r2SCAN predicts that Ca2ZnO3 (space group Cmc21, no. 36) (at 600 K) has a wavenumber below which vibrational modes carry 50% of the heat current of 74 cm⁻¹ and a wavenumber below which vibrational modes carry 90% of the heat current of 194 cm⁻¹. r2SCAN+U predicts that LaTi(PO4)2 (space group C2, no. 5) (at 600 K) has a wavenumber below which vibrational modes carry 50% of the heat current of 68 cm⁻¹ and a wavenumber below which vibrational modes carry 90% of the heat current of 440 cm⁻¹. r2SCAN+U gives Sr2AlVO5 (space group Ima2) (at 300 K) a wavenumber below which vibrational modes carry 50% of the heat current of 61 cm⁻¹ and a wavenumber below which vibrational modes carry 90% of the heat current of 312 cm⁻¹. r2SCAN predicts that Na2HPO3 (space group P21/c) (at 300 K) has a wavenumber below which vibrational modes carry 50% of the heat current of 56 cm⁻¹ and a wavenumber below which vibrational modes carry 90% of the heat current of 149 cm⁻¹. r2SCAN+rVV10 predicts that Cu3TaTe3S (space group R3m, no. 160) (at 600 K) has a wavenumber below which vibrational modes carry 50% of the heat current of 34 cm⁻¹ and a wavenumber below which vibrational modes carry 90% of the heat current of 56 cm⁻¹. r2SCAN predicts that K2LiCoH6 (space group P-3m1) (at 300 K) has a wavenumber below which vibrational modes carry 50% of the heat current of 74 cm⁻¹ and a wavenumber below which vibrational modes carry 90% of the heat current of 173 cm⁻¹. r2SCAN+U gives Ba2Sr2Fe4O11 (space group Cmmm, no. 65) (at 600 K) a wavenumber below which vibrational modes carry 50% of the heat current of 62 cm⁻¹ and a wavenumber below which vibrational modes carry 90% of the heat current of 332 cm⁻¹. r2SCAN gives RuOF3 (space group P212121) (at 300 K) a wavenumber below which vibrational modes carry 50% of the heat current of 56 cm⁻¹ and a wavenumber below which vibrational modes carry 90% of the heat current of 184 cm⁻¹.